Compound, Symmetry, System, Theory, Result
PtTe, R3̄m, "(112̄0) face, thickness t = 4.0 Å", DFT-LDA, electronic density of states near the Fermi level (within about 0.2 eV) 0.671 states/eV per atom
hexagonal GaS, -, "two-dimensional crystal, number of layers: 1", r2SCAN+D3(BJ), energy of cleavage 0.3 J/m2